When the reaction F(g) → F(surface) on initially bare Ag(100), after adsorbing 24.1 F per nm² (1.33 nm² cell) is calculated with r2SCAN+rVV10 (remark: this method missed its lab check; a rebuilt layer, which a real surface needn't reach), the mean reaction energy (from zero up to this coverage) is -3.50 eV.

When the reaction HBr(g) → Br(surface) + 1/2 H2(g) on Br-adsorbed Si(111) (θ = 10.4 Br/nm², clean starting surface: 2×2 with adatoms and rest atoms) (simulation cell with a 1.53 nm² cross-section parallel to the surface) is calculated with r2SCAN+rVV10 (remark: this method missed its lab check on metals; a rebuilt layer, which a real surface needn't reach), the mean reaction energy (from zero up to this coverage) is -1.53 eV.

We ran rev-vdW-DF2//r2SCAN+rVV10 on the reaction 1/2 Cl2(g) → Cl(surface) on initially clean, unterminated 4H-SiC(11-20) after adsorbing 14.9 nm⁻² of Cl (simulation cell with a 1.07 nm² cross-section parallel to the surface) (remark: r2SCAN+rVV10 missed its lab check on metals; a rebuilt layer, which a real surface needn't reach) and found that its mean reaction energy (from zero up to this coverage) is -1.77 eV and its mean reaction energy (from 11.2 per nm² up to this coverage) is -1.46 eV.

When the reaction HF(g) → HF(surface, split or whole) on initially pristine α-MoO3(010) with HF adsorbed at 5.4 nm⁻² (simulation cell with a 1.29 nm² cross-section parallel to the surface) is calculated with r2SCAN+rVV10 (remark: not checked against measurements; a rebuilt layer, which a real surface needn't reach; the slab may be too thin), the mean reaction energy (from zero up to this coverage) is -0.60 eV and the mean reaction energy (from 3.1 per nm² up to this coverage) is -0.81 eV.

We ran HSE06//r2SCAN+rVV10 on the reaction NH2(surface) + HCl(g) → Cl(surface) + NH3(g) on β-Si3N4(10-10) terminated by 4.5 NH2 and 4.5 NH per nm², after substitution of 0.8 NH2 per nm² by Cl (simulation cell with a 1.32 nm² cross-section parallel to the surface) (remark: not checked against measurements) and found that its mean reaction energy (from zero up to this coverage) is -0.36 eV.

When the reaction 1/2 O2(g) → O(surface) on O-covered GaAs(110) at a coverage of 13.3 O atoms/nm², starting from the clean surface (simulation cell with a 1.35 nm² cross-section parallel to the surface) is calculated with r2SCAN+rVV10 (remark: this method missed its lab check on metals; a rebuilt layer, which a real surface needn't reach), the mean reaction energy (from zero up to this coverage) is -2.56 eV and the mean reaction energy (from 8.9 per nm² up to this coverage) is -2.49 eV.

When the reaction OH(surface) + 1/2 Br2(g) → Br(surface) + 1/2 O2(g) + 1/2 H2(g) on AlN(10-10) terminated by one OH per top Al and one H per top N, after OH→Br substitution of 6.5 per nm² (simulation cell with a 0.93 nm² cross-section parallel to the surface) is calculated with HSE06//r2SCAN+rVV10 (remark: not checked against measurements; the starting surface has a lower form), the mean reaction energy (from zero up to this coverage) is 2.25 eV.

When the reaction NH2(surface) + HBr(g) → Br(surface) + NH3(g) on GaN(10-10) terminated by one NH2 per top Ga and one H per top N, after NH2→Br substitution of 1.0 per nm² (simulation cell with a 0.99 nm² cross-section parallel to the surface) is calculated with rev-vdW-DF2//r2SCAN+rVV10 (remark: not checked against measurements), the mean reaction energy (from zero up to this coverage) is -1.14 eV.